Simulation summary

At the r2SCAN, of the electrons alone, at long wavelengths level, Zn2GeS4 (space group I-4) shows a birefringence of 0.001 and a refractive index of 2.391. According to r2SCAN+U, of the electrons alone, at long wavelengths, monoclinic MoY2O6 has a birefringence of 0.079 and a refractive index of 2.099. According to HSEsol, of the electrons alone, at long wavelengths, Cs2Te (space group Pnma) has a birefringence of 0.020 and a refractive index of 1.962. According to r2SCANh, of the electrons alone, at long wavelengths, BeHg2Te3 (space group Cmc2_1) has a birefringence of 0.055 and a refractive index of 3.076. At the HSE06, of the electrons alone, at long wavelengths level, HgTeO4 (space group P2/c) shows a birefringence of 0.271 and a refractive index of 1.915. According to HSE06, on the structure from r2SCAN+U, of the electrons alone, at long wavelengths, AlFeCa2O5 (space group Ima2) has a birefringence of 0.143 and a refractive index of 1.933. When AlFeCa2O5 (Ima2) is measured, the refractive index is 2.01 (brownmillerite). According to r2SCANh, of the electrons alone, at long wavelengths, AuN5O14 (space group P2_1/c) has a birefringence of 0.139 and a refractive index of 1.630. At the r2SCANh, of the electrons alone, at long wavelengths level, Ca3Al2O6 (space group P21) shows a birefringence of 0.023 and a refractive index of 1.694. In the lab, Ca3Al2O6 (Pa-3) shows a refractive index of 1.71 (at 589 nm, 298 K). At the r2SCAN, of the electrons alone, at long wavelengths level, Ti3Ba4O10 (space group I4/mmm) shows a birefringence of 0.049 and a refractive index of 2.316. According to HSE06, on the structure from r2SCAN+U, of the electrons alone, at long wavelengths, orthorhombic TiGd2O5 has a birefringence of 0.023 and a refractive index of 1.998. According to r2SCANh, of the electrons alone, at long wavelengths, Na2Ti6O13 (space group C2/m) has a birefringence of 0.241 and a refractive index of 2.119. At the r2SCAN, of the electrons alone, at long wavelengths level, Bi24O33(PO4)2 (space group P222) shows a birefringence of 0.049 and a refractive index of 2.336. According to r2SCAN, of the electrons alone, at long wavelengths, Li11ZrSb5 (space group Cm) has a birefringence of 0.138 and a refractive index of 3.062. At the r2SCAN, of the electrons alone, at long wavelengths level, In2Lu2Ba3O9 (space group R32) shows a birefringence of 0.039 and a refractive index of 2.051. According to HSE06, on the structure from r2SCAN+U, of the electrons alone, at long wavelengths, Li4Ni3Sn(PO4)4 (space group Pm) has a birefringence of 0.049 and a refractive index of 1.762. At the r2SCANh, of the electrons alone, at long wavelengths level, Mo2Zn3O9 (space group P2_1/m) shows a birefringence of 0.042 and a refractive index of 1.822. According to r2SCAN0, of the electrons alone, at long wavelengths, forsterite (Mg2SiO4) (space group Pnma) has a birefringence of 0.029 and a refractive index of 1.615. Experiment gives it a size of the birefringence of 0.035 (forsterite, at 589 nm) and a refractive index of 1.63 (forsterite, at 589 nm, single value). At the HSE06+D3, of the electrons alone, at long wavelengths level, 2H-SnS2 shows a birefringence of 0.388 and a refractive index of 2.606. Experimentally, it has a size of the birefringence of 0.69 (CdI2 type, single crystal, at 690 nm) and a refractive index of 2.85 (in the basal plane). According to HSE06, of the electrons alone, at long wavelengths, ilmenite-type TiCdO3 has a birefringence of 0.140 and a refractive index of 2.174. At the r2SCANh, of the electrons alone, at long wavelengths level, Ti2Ba3O7 (space group I4/mmm) shows a birefringence of 0.043 and a refractive index of 2.200. At the r2SCANh, of the electrons alone, at long wavelengths level, scheelite-type MoSrO4 shows a birefringence of 0.001 and a refractive index of 1.832. Experiment gives it a refractive index of 1.94 (scheelite, single crystal). At the r2SCANh, of the electrons alone, at long wavelengths level, AsSe2 (space group C2) shows a birefringence of 0.781 and a refractive index of 2.650. According to HSE06, on the structure from r2SCAN+U, of the electrons alone, at long wavelengths, MgMo2O5 (space group Cmcm) has a birefringence of 0.270 and a refractive index of 2.182. According to r2SCAN, of the electrons alone, at long wavelengths, orthorhombic MgSiN2 (space group Pna21) has a birefringence of 0.029 and a refractive index of 2.018. At the r2SCANh, of the electrons alone, at long wavelengths level, AlLa3O6 (space group Cmc2_1) shows a birefringence of 0.016 and a refractive index of 1.921. According to r2SCANh, of the electrons alone, at long wavelengths, BiScO4 (space group P2/c) has a birefringence of 0.138 and a refractive index of 2.213. At the r2SCAN, of the electrons alone, at long wavelengths level, SrCu2GeSe4 (space group Ama2) shows a birefringence of 0.300 and a refractive index of 2.867. According to r2SCAN, of the electrons alone, at long wavelengths, BeZn3S4 (space group I-42m) has a birefringence of 0.007 and a refractive index of 2.308. At the r2SCAN, of the electrons alone, at long wavelengths level, AlGeO3 (space group P-31m) shows a birefringence of 0.091 and a refractive index of 1.818. According to r2SCANh, of the electrons alone, at long wavelengths, Zr4Sr3BaO12 (space group P4/mmm) has a birefringence of 0.000 and a refractive index of 2.021. At the HSEsol, of the electrons alone, at long wavelengths level, ZnBa2O2Cl2 (space group C2/m) shows a birefringence of 0.027 and a refractive index of 1.807. According to r2SCAN0, of the electrons alone, at long wavelengths, Lu3Al5O12 (space group Ia-3d) has a birefringence of 0.000 and a refractive index of 1.789. In experiments on it, the refractive index is 1.83 (garnet, at 589 nm, synthetic).